DFT results

Crystal  Symmetry  System  Method  Workfunction [eV]
Pd4CuAl3(110)  P4/mmm, tetragonal  10.7 Å slab  HSE06 hybrid DFT  4.70